DFT results

Q: What does r2SCAN meta-GGA give for RaYbAgS₃ [C2/m, No. 12]?
A: The nearest neighbours (Ag–S) is 2.61 Å, the nearest neighbours (Yb–S) is 2.75 Å and the nearest neighbours (Ra–S) is 3.13 Å.